Calculated properties

formula & space group & case & method & remark & result \\
\hline
interstitial P in amorphous Ti$_{42}$Si$_{8}$N$_{50}$ & - & relaxed from the largest voids, mean over sites & DFT (r2SCAN) & a learned potential made the glass & net Bader charge on P at the saddle point of the lowest-barrier jump -0.67 e; volume assigned to phosphorus by Bader partitioning at the transition state of the lowest-activation-energy hop 20.6 Å³; P magnetic moment at the saddle point of the easiest hop 0 μB; P nearest-neighbor distance in the transition state of the easiest hop 2.04 Å \\
rutile SnO2 & P42/mnm & interstitial Cu, charge +2, 1 unpaired electron, no free-carrier scattering, averaged over directions & PBEsol (partly with r2SCAN force constants) + T-matrix and Boltzmann transport & the same calculation in r2SCAN missed its lab check on dopants that give free carriers; the defect's scattering is probably a little low; leaves out scattering by the defect's spin or reorientation & lattice thermal conductivity at 300 K for a defect concentration of 1 × 10¹⁷ cm⁻³ 38.3 W/(m K); lattice thermal conductivity at 300 K for a defect concentration of 1 × 10¹⁸ cm⁻³ 38.1 W/(m K); κ$_{ph}$ (T = 300 K, n$_{def}$ = 1 × 10¹⁹ cm⁻³) 35.6 W/(m K); 300 K lattice thermal conductivity at a defect density of 1E20 cm-3 24.1 W/(m K); phonon thermal conductivity at 300 K and a defect density of 1 × 10²¹ cm⁻³ 9.63 W/(m K) \\
the gas-phase ligand exchange SiCl(CH3)3 + GeH4 → SiHCl(CH3)2 + GeH3CH3 & - & - & ωB97M-V//ωB97X-D3(BJ) & - & κ$_{Eckart}$ (highest TS, 100 °C) 1.1; κ$_{Eckart}$ (highest TS, 200 °C) 1.1; κ$_{Eckart}$ (highest TS, 300 °C) 1; κ$_{Eckart}$ (highest TS, 400 °C) 1 \\
Ru(0001), with a quarter layer of O in hcp hollows (2×2) & - & Si atom (bonded to O and 3 C) of intact adsorbed SiMe3(OH), coverage 0.99 per nm² & PBEsol ΔSCF on r2SCAN+rVV10 geometries & not checked against measurements; the hole is probably overscreened in this small cell & core-level Si 2p3/2 binding-energy shift (relative to Si bonded to O and 3 C in gaseous SiMe3(OH), after adding the adsorbate-free surface's work function) -0.15 eV \\
rhombohedral Sb$_{2}$Te$_{3}$ & R$\bar{3}$m & Sc at the Sb position & r2SCAN+rVV10 & - & Bader charge on Sc for defect charge state q = 0 1.66 e \\
aqueous Ti-O scission with HF$_{2}$⁻ as the etching species (Ti(OH)$_{3}$-OTi(OH)$_{3}$ cluster for TiO$_{2}$) & - & 6 further explicit waters, etchant at 1 mol/L, a path on which the metal first binds the new group & r2SCAN-D4/SMD//B3LYP-D4 & this method missed its lab check; the change with temperature is unreliable; a lower path may exist; the metal has fewer neighbors than in many solids, so may react far more easily than its film; the metal may hold too few waters; ωB97M-V's barriers on metals are below measured ones; forms with a further bridge, which can be much lower, were left out & log10 of the Eyring rate constant per bond (s⁻¹) at 80 °C and 1 M etchant 7.2 \\
HfO$_{2}$:Be (Pca2₁, 3.12% cation-site substitution, 1.56% of O sites vacant for charge balance) & - & clamped to the polar phase's (111) plane at -2% biaxial strain, in its own lowest orientation, one quasi-random Hf31BeO63 cell & DFT-LDA & not checked against measurements & energy difference from the polar Pca2_1 film, E − E$_{film}$(Pca2_1) 0.1 meV per formula unit \\
Ti$_{2}$CN & I4$_{1}$/amd & Au at the N position, an ordered alloy & optB86b-vdW on r2SCAN geometries & not checked against measurements & solution energy of Au relative to bulk Au and N$_{2}$ 7.39 eV \\
amorphous GaZnO_x (Ga/Zn = 5/1) & - & O atom (bonded to 3 Ga; 3.19 Å from the defect) at an O vacancy (charge +2; the missing O was bonded to 3 Ga; nearest metals Ga at 1.9 Å, Ga at 2.6 Å, Ga at 2.8 Å, Ga at 3.0 Å and Ga at 3.0 Å) & HSE06 on r2SCAN geometries & such values missed their lab check; a learned potential made the glass; includes a lasting rearrangement of the glass & ¹⁷O quadrupolar coupling constant C_Q 5.20 MHz \\
TaN (tantalum nitride) & P$\bar{6}$m2 & Mg at the Ta position, rich limits set by the pure elements or spontaneous vacancies, ignoring other compounds & DFT (r2SCAN) & not checked against measurements & solution energy of Mg under Ta-rich conditions, relative to bulk Mg 2.48 eV; solution energy of Mg under N-rich conditions, relative to bulk Mg -0.18 eV \\
C & Fd-3m & Re on C's site, net spin 1 μB at charge 0 and 0 μB at charge -1 & hybrid DFT (HSE06) & - & mass-weighted displacement ΔQ between charge states 0 and -1 0.19 amu^½ Å; max. atomic displacement, 0/-1 0.01 Å \\
near-interface In_Hf in an a-HfO$_{2}$/a-InGa$_{3}$Zn$_{2}$O$_{8}$ stack & - & 0.6 Å into the amorphous HfO2 from interface 2, at a site bonded to 6 O & HISS & one site in one model; includes a wider rearrangement of the stack; involves a charge at which the stack's own anions bond to each other; not converged with the cell's size; the same calculation in HSE06 missed its lab check & U_eff (q = 0) -1.59 eV \\
H at an interstitial site in a-In$_{2}$O$_{3}$ & - & 180-atom sample no. 7 & r2SCAN + transition-state theory & a learned potential made the glass; the activation energy is too high, to judge by measurements & activation energy of diffusion for the defect in the +1 charge state, 100–400 °C 1.34 eV; log10 D$_{0}$ (cm²/s), q = +1, 100–400 °C -2.0 \\
surface reaction HCOOH(ads) → CHOH(ads) + O(ads) on Ir(111) precovered with 1.9 ethylcyclopentadienyl groups per nm² & - & 1.61 nm² cell & harmonic transition-state theory on RPBE//rev-vdW-DF2 & any barrier to entering the layer is left out & log10 of the reactive sticking coefficient at 300 °C, neglecting site blocking by the layer -18.7 \\
amorphous In-Ga-Zn oxide (In:Ga:Zn = 4:2:3) & - & O atom (bonded to 2 In and 2 Zn; 3.22 Å from the defect) at interstitial H (charge +1; as a hydroxyl; nearest metals In at 2.6 Å, In at 2.7 Å, In at 2.8 Å, In at 2.9 Å and Ga at 3.1 Å) & HSE06 on r2SCAN geometries & such values missed their lab check; a learned potential made the glass & ¹⁷O quadrupolar coupling constant C_Q 1.81 MHz \\
amorphous In-Ga oxide (In:Ga = 3:1) & - & Ga atom (with a share of the trapped electrons; neighbours O at 1.90, 1.91 and 1.98 Å; nearest metal Ga at 2.70 Å; 3.89 Å from the defect) at interstitial H (charge -1; as a hydroxyl; nearest metals In at 2.6 Å, In at 2.6 Å, In at 2.7 Å, In at 2.7 Å and In at 3.1 Å) & DFT (r2SCAN) & a learned potential made the glass; metals trap two of the electrons, and in HSE06 such forms are almost never as stable as charge +1; includes a lasting rearrangement of the glass & excess s-electron population in the atomic sphere over that of the same atom in the absence of the defect 0.12 \\
SiH$_{2}$Cl adsorbed on Si-terminated IrSi(011) (axes b < a < c) precovered with 5.1 F per nm² & - & 1.57 nm² cell & rev-vdW-DF2 & - & shortest interfacial Si–Ir bond, adsorbate Si to surface Ir 2.38 Å; shortest interfacial Cl–Ir bond, adsorbate Cl to surface Ir 2.74 Å; longest Si–H bond in the adsorbed species 1.49 Å; internal Si-Cl bond length of the adsorbate 2.13 Å \\
HfN (hafnium nitride) & Fm$\bar{3}$m & vacancy-mediated Ga diffusion, on Hf's site, paired with a vacancy of Hf, rich limits set by the pure elements or spontaneous vacancies, ignoring other compounds & DFT (r2SCAN) & this method missed its lab check; diffusion in real samples may be far faster & activation energy of diffusion with equilibrium vacancies, Hf-rich 4.03 eV; activation energy of diffusion with equilibrium vacancies, N-rich 3.15 eV \\
substitutional Ru on the Si site 2.8 Å below the Si/Ti-terminated C54-TiSi$_{2}$(131) surface & - & axes a < b < c, Ru relaxes off the site & RPBE on rescaled rev-vdW-DF2 geometries & the same calculation in rev-vdW-DF2 missed its lab check on pure metals & formation energy of substitutional Ru on the Si site (referenced to the elemental solids) 0.66 eV; solute segregation energy (zero at the corresponding site 4.6 Å deep, negative where this site is more stable) -0.65 eV \\
AlSb (aluminum antimonide) & F$\bar{4}$3m & Al primary knock-on atom (PKA), bonded to 4 Sb, 144-atom cell at 0 K, kicked along [-1 1 0.2], 43° from pointing at a bonded neighbour, on a line that passes 0.6 Å from the Al atom 4.3 Å ahead & r2SCAN molecular dynamics & - & maximum kinetic energy of any atom other than the PKA at a recoil energy of 6.91 eV 2.1 eV; maximum kinetic energy of any atom other than the PKA at a recoil energy of 8.29 eV 0.8 eV; maximum kinetic energy of any atom other than the PKA at a recoil energy of 9.09 eV 0.7 eV; maximum kinetic energy of any atom other than the PKA at a recoil energy of 9.95 eV 0.8 eV \\
amorphous MoN with one Mo atom replaced by Nb & - & mean over sites & DFT (r2SCAN) & not checked against measurements; a learned potential made the glass & substitution energy with bulk Nb and bulk Mo as reference states -1.18 eV \\
amorphous InZnO_x (In/Zn = 5/1) & - & O atom (bonded to 3 In and 1 Zn; 2.72 Å from the defect) at an O vacancy holding two H (charge 0; as two H on metals; the missing O was bonded to 2 In and 1 Zn; nearest metals Zn at 2.0 Å, In at 2.2 Å, In at 2.5 Å, Zn at 2.7 Å and In at 3.5 Å) & DFT (r2SCAN) & not checked against measurements; a learned potential made the glass; includes a lasting rearrangement of the glass; with the core hole its sign may differ & O 1s binding energy shift in the initial-state approximation, relative to the O mean in the pristine film 0.03 eV; change in the atom's initial-state O 1s binding energy on introducing the defect 0.00 eV \\
one cesium atom on an unsupported 1T-PtS$_{2}$ monolayer with two sulfur vacancies, one on each side, at the closest possible distance & - & where it lands & r2SCAN+rVV10 & this method missed its lab check & perpendicular distance from the mid-plane of the sheet 3.21 Å \\
BSG (Si$_{30}$B$_{8}$O$_{72}$, B:Si = 4:15) & - & reaction Si-O + HCl → Si-Cl + H-O of one molecule with one Si-O bond, at one 1.62 Å bond picked for a low transition state, with the attacked Si bonded to 4 O, and the leaving O to 2 Si at an angle of 127° to the bond & transition-state theory on r2SCAN+rVV10 & not checked against measurements; the glass is a bond-switching model; rough, as the saddle's unstable mode wasn't resolved; no tunnelling or back reaction & base-10 logarithm of the ZPE-inclusive rate prefactor in s⁻¹ at 25 °C 11.0; common logarithm of the rate constant in s⁻¹ at T = 400 °C, given a molecule neighboring the bond 1.7; log10 of the reaction rate per bond in s⁻¹ at 400 °C, in equilibrium with the gas at 1 bar -1.5; base-10 logarithm of the ZPE-inclusive rate prefactor in s⁻¹ at 400 °C 11.1; common logarithm of the rate constant in s⁻¹ at T = 900 °C, given a molecule neighboring the bond 5.7; log10 of the reaction rate per bond in s⁻¹ at 900 °C, in equilibrium with the gas at 1 bar 1.4 \\
an extra Mg atom in borosilicate glass with four B to 15 Si & - & charge +2, Fermi level at mid-gap, mean over cells' lowest sites & DFT (r2SCAN) & not checked against measurements; the glass is a bond-switching model & solution energy referenced to bulk Mg 0.20 eV; insertion energy relative to an isolated Mg atom -1.51 eV \\
reaction Mo(acac)3* + O* → Mo(acac)2* + CH3C(O)2CHC(CH3)O* on Mo(110) precovered with 6.8 O per nm² & - & 1.75 nm² cell, acac: acetylacetonate & harmonic transition-state theory on optB88-vdW//rev-vdW-DF2 & the same calculation in rev-vdW-DF2 missed its lab check on clean surfaces' barriers; a lower path, on which other bonds change too, may exist; may be too fast, as any rise to the separated fragments isn't counted & log10 of the site-normalized forward rate constant in s⁻¹ at unit coverages, 200 °C -5.9; log10 of the site-normalized forward rate constant in s⁻¹ at unit coverages, 300 °C -2.6; log10 of the site-normalized forward rate constant in s⁻¹ at unit coverages, 400 °C -0.2 \\
P substitutional at the Mo site of freestanding single-layer 2H-MoS$_{2}$ & - & - & hybrid DFT (HSE06) & such sites, shapes and spins missed their lab check & M$_{tot}$ (spin only, q = +1) 2 μB; P–S bond length to the nearest neighbor (q = +1) 2.17 Å; P Bader charge, charge state +1 0.92 e; M$_{tot}$ (spin only, q = 0) 1 μB; P–S bond length to the nearest neighbor (q = 0) 2.17 Å; P Bader charge, charge state 0 0.95 e \\
one HF molecule on suspended monolayer hexagonal BN with a 13-atom hole of the three rings around one B whose 9 rim atoms are each passivated by one H & - & at the transition state for passing through & r2SCAN+rVV10 & within the noise & harmonic wavenumber of guest mode 5 in descending order of frequency (sheet held fixed) 25 cm^-1; imaginary wavenumber of the unstable mode along the path with the membrane kept stationary 75 cm^-1 \\
germanium Ge-Ge bond oxidation (aqueous, oxidizer H$_{2}$O$_{2}$, cluster model Ge(GeH$_{3}$)$_{3}$-GeH$_{3}$) & - & 3 further explicit waters, etchant at 1 mol/L, one-step oxidation & ωB97M-V/SMD//B3LYP-D4 & this method missed its lab check & Gibbs energy of the transition state relative to the separated reactants (2 Ge-O bonds form, Ge-Ge breaks and O-O breaks, 25 °C) 174.1 kJ mol⁻¹ \\
a-InGaZnO (In:Ga:Zn = 3:1:1) & - & O atom (bonded to 2 In and 1 Zn; 3.43 Å from the defect) at an O vacancy holding two H (charge +2; as one H on metal and a hydroxyl; the missing O was bonded to 1 In and 2 Ga; nearest metals Ga at 1.9 Å, Ga at 2.2 Å, In at 2.8 Å, In at 3.4 Å and In at 3.5 Å) & HSE06 on r2SCAN geometries & such values missed their lab check; a learned potential made the glass & ¹⁷O quadrupolar coupling constant C_Q 5.30 MHz \\
a free-standing (111) film of 6 cation layers cut from monoclinic (P21/c) Hf0.5Zr0.5O2 & - & Hf and Zr in alternate planes, bare, doped with 2 N for O and 1 O vacancy per 49 Å² cell, dopants in the second cation layer & r2SCAN+rVV10 & not checked against measurements; includes a lasting rearrangement of the host; the k-mesh can miss a band edge & ionization potential (IP) at the face nearest the dopants 6.33 eV; ionization energy (IE) on the side opposite the dopants 7.07 eV; electron affinity (E$_{vac}$ − E$_{C}$), near-dopant face 2.37 eV; depth of the conduction band minimum below the vacuum level of the far face 3.11 eV; calculated band gap (counting any surface states) 4.0 eV \\
a-InGaZnO (In:Ga:Zn = 1:3:6) & - & O atom (bonded to 1 In, 1 Ga and 1 Zn; 2.73 Å from the defect) at an O vacancy holding one H (charge -1; as H on metal; the missing O was bonded to 1 In, 1 Ga and 2 Zn; nearest metals Zn at 1.6 Å, Zn at 1.8 Å, Ga at 2.2 Å, In at 2.3 Å and Zn at 2.6 Å) & DFT (r2SCAN) & such values missed their lab check; a learned potential made the glass; it may ionize in a larger cell; metals trap two of the electrons, and in HSE06 such forms are almost never as stable as charge +1 & ¹⁷O quadrupolar coupling constant C_Q 5.65 MHz; EFG asymmetry parameter η 0.16 \\